LDA gives Au substituting for Ag (site 1 of 3) in Ag2CuSn (space group Pmm2) (25% Au) a density of states within about 0.4 eV of the Fermi level of 0.287 states/eV per atom.
PBEsol gives a Sb_{Ge} center in GeSn (space group P6₃mc, hexagonal) (1 in 18) (remark: doubtful) a density of states within about 0.4 eV of the Fermi level of 0.150 states/eV per atom.
PBEsol gives hexagonal NTa₂ (space group P3̄1m, trigonal) a density of states within about 0.4 eV of the Fermi level of 0.373 states/eV per atom.
PBEsol predicts that a Re_{Mo} center in B₄Fe₂Mo (space group Immm, orthorhombic) (1 in 5) has a density of states within about 0.4 eV of the Fermi level of 0.528 states/eV per atom, a spin polarisation near the Fermi level of -44.88 %, a net spin moment of the cell of 5.744 μB and a largest spin moment on one atom of 0.593 μB.
PW91 gives an In_{Sn} center (next to 2 Pb and 2 Sn) in PbSiSn₂ (space group Pmm2, orthorhombic) (25% In) a density of states within about 0.4 eV of the Fermi level of 0.262 states/eV per atom.
r²SCAN gives a Zn_{Al} center (next to 6 Al and 8 Ru) in Al₃Ru₂ (space group I4/mmm, tetragonal) (1 in 15) a density of states within about 0.4 eV of the Fermi level of 0.298 states/eV per atom.
PBE gives Ba2CoNiO5 (space group P4/mmm) a density of states within about 0.4 eV of the Fermi level of 0.745 states/eV per atom, a spin polarisation near the Fermi level of -75.69 % and a largest spin moment on one atom of 2.437 μB.
PBE gives Ag a density of states within about 0.4 eV of the Fermi level of 0.311 states/eV per atom, a shear modulus (Hill average) of 27.76 GPa, a Young's modulus (Hill average) of 75.57 GPa, an elastic constant C11 of 110.3 GPa, an elastic constant C12 of 81.03 GPa and an elastic constant C44 of 42.52 GPa. Experiment gives Ag (Fm-3m) a shear modulus of 29 GPa (fcc), a Young's modulus of 75 GPa (293 K), a C11 of 123 GPa, a C12 of 90.7 GPa (fcc, single crystal, 298 K) and a C44 of 46.1 GPa (fcc, 298 K).
optB88-vdW gives CuAl4 (space group Immm) a density of states within about 0.4 eV of the Fermi level of 0.394 states/eV per atom.
r²SCAN gives L12 Ir₃Ta a density of states within about 0.4 eV of the Fermi level of 0.355 states/eV per atom.
PW91 gives Pt₃W (space group I4/mmm, tetragonal) a density of states within about 0.4 eV of the Fermi level of 0.698 states/eV per atom.
rev-vdW-DF2 gives an In_{Si} center in Si₃Y₅ (space group P6₃/mcm, hexagonal) (1 in 12) a density of states within about 0.4 eV of the Fermi level of 0.691 states/eV per atom.
r²SCAN gives C₂HfTa (space group R3̄m, rhombohedral) a density of states within about 0.4 eV of the Fermi level of 0.229 states/eV per atom.
LDA gives a C_{Si}⁰ center (next to 2 Ge and 2 Si) in CGeSi₂ (space group Pmm2, orthorhombic) (32-atom cell) a density of states within about 0.4 eV of the Fermi level of 0.101 states/eV per atom.
r²SCAN gives a Ge_{Si} center (10-fold site) in PdRuSi₄ (space group R3̄m, rhombohedral) (1 in 16) a density of states within about 0.4 eV of the Fermi level of 0.346 states/eV per atom.
rev-vdW-DF2 gives CaPtSi₃ (space group I4mm, tetragonal) a density of states within about 0.4 eV of the Fermi level of 0.288 states/eV per atom.
GFN1-xTB (tight binding) gives a Ta_{Nb} center (site 1 of 2) in MoNb₂S₈W (space group P3m1, trigonal) (12.5% Ta) a density of states within about 0.4 eV of the Fermi level of 0.464 states/eV per atom.
r²SCAN gives a sheet of ZrVS4 a density of states within about 0.4 eV of the Fermi level of 0.373 states/eV per atom, a spin polarisation near the Fermi level of 91.42 % and a largest spin moment on one atom of 1.123 μB.
r²SCAN gives a Si_{Sb} center in pyrite-type PtSb₂ (space group Pa3̄, cubic) (1 in 32) a density of states within about 0.4 eV of the Fermi level of 0.151 states/eV per atom.
PBEsol predicts that a neutral Si-on-Co antisite in NiCo2Si6 (space group P-3m1) (36-atom cell) has a density of states within about 0.4 eV of the Fermi level of 0.225 states/eV per atom.
PBEsol predicts that a Va_{S}⁰ center (site 2 of 4) in AgAs₄Cu₃S₄ (space group Pm, monoclinic) (24-atom cell) has a density of states within about 0.4 eV of the Fermi level of 0.093 states/eV per atom.
PBE predicts that a Zn_{Al} center (site 3 of 6) in Al₃N₂P (space group P3m1, trigonal) (1 in 18) has a density of states within about 0.4 eV of the Fermi level of 0.069 states/eV per atom.
PBE gives a neutral Ti vacancy in Hf3TiN4 (space group Pm-3m) (32-atom cell) a density of states within about 0.4 eV of the Fermi level of 0.358 states/eV per atom.
WC gives CuSe₂Zn (space group R3m, rhombohedral) a density of states within about 0.4 eV of the Fermi level of 0.522 states/eV per atom.
PBE gives an O_{N} center (site 2 of 3) in AsGa₂N (space group P3m1, trigonal) (11.1% O) a density of states within about 0.4 eV of the Fermi level of 0.112 states/eV per atom.
PBEsol predicts that a K_{La} center (8-fold site) in La₅Pb₃ (space group P6₃/mcm, hexagonal) (1 in 20) has a density of states within about 0.4 eV of the Fermi level of 0.999 states/eV per atom.
revPBE+D3(BJ) gives CPb₂Se₂ (space group I4̄m2, tetragonal) a density of states within about 0.4 eV of the Fermi level of 0.225 states/eV per atom.
PBEsol gives a Va_{Ni}⁰ center in Cu₂Ni (space group Immm, orthorhombic) (27-atom cell) (remark: doubtful) a density of states within about 0.4 eV of the Fermi level of 0.769 states/eV per atom.
PBEsol predicts that CoCuAl (space group F-43m) has a density of states within about 0.4 eV of the Fermi level of 1.121 states/eV per atom and a spin polarisation near the Fermi level of -44.66 %.
TPSS gives TiW (space group Pm3̄m, cubic) a density of states within about 0.4 eV of the Fermi level of 1.426 states/eV per atom.
optB88-vdW gives Al₅CuMoW (space group P4/mmm, tetragonal) a density of states within about 0.4 eV of the Fermi level of 0.167 states/eV per atom.
LAK predicts that Ge₂PbSi (space group I4̄2d, tetragonal) has a density of states within about 0.4 eV of the Fermi level of 0.053 states/eV per atom.